GeSe2 (space group I-42d), +0.8% biaxial strain in the (001) plane / TASK / calculated band gap: 2.63 eV; vs measured: unstrained GeSe2 (amorphous): optical gap = 2.1 eV (298 K)
Ba2Mo2PO5 (space group P4/mmm) / MS-PBEl / calculated band gap: 0.00 eV